| Crystal | Symmetry | System | Functional | Remark | Result |
|---|---|---|---|---|---|
| ordered Sn<sub>0.5</sub>Ge<sub>0.5</sub>Te | P4/mmm | +2% biaxial strain in the (100) plane, other dimensions held | PBEsol | - | energy difference ΔE with respect to the unstrained lattice 8.141 meV per atom; average in-plane stress (tensile positive) 2.262 GPa |
| Al<sub>4</sub>In<sub>2</sub>NP<sub>5</sub> | Cm | +1.5% uniaxial strain along [100], other dimensions held | PBEsol | - | energy difference ΔE with respect to the unstrained lattice 2.146 meV per atom; uniaxial stress σ (positive in tension) 2.316 GPa |
| VTiO<sub>4</sub> | P-42<sub>1</sub>m | -3% uniaxial strain along [110] | SevenNet-l3i5 (machine-learned potential) | - | energy difference ΔE with respect to the unstrained lattice 10.60 meV per atom; uniaxial stress σ (positive in tension) -11.22 GPa |
| grattarolaite (Fe<sub>3</sub>PO<sub>7</sub>) | - | +2.4% biaxial strain in the (0001) plane | PET-OMat-S (machine-learned potential) | not the ground state | energy difference ΔE with respect to the unstrained lattice 7.618 meV per atom; average in-plane stress (tensile positive) 4.238 GPa |
| Ni<sub>4</sub>CoSi<sub>10</sub> | I4/m | -1% biaxial strain in the (001) plane | PBEsol | doubtful | energy difference ΔE with respect to the unstrained lattice 1.846 meV per atom |
| magnesium silicon nitride | R3m | -3% biaxial strain in the (0001) plane | PBE | - | energy difference ΔE with respect to the unstrained lattice 25.54 meV per atom; average in-plane stress (tensile positive) -12.88 GPa |
| Br1 Cl5 Ru2 | Amm2, No. 38 | +3% isotropic strain within the (001) plane | PBE+D3(BJ) | doubtful | energy difference ΔE with respect to the unstrained lattice 8.084 meV per atom |
| CaCrO4 | I41/amd | +1.5% biaxial strain in the (001) plane | PET-OMat-S (machine-learned potential) | - | energy difference ΔE with respect to the unstrained lattice 2.211 meV per atom; average in-plane stress (tensile positive) 1.588 GPa |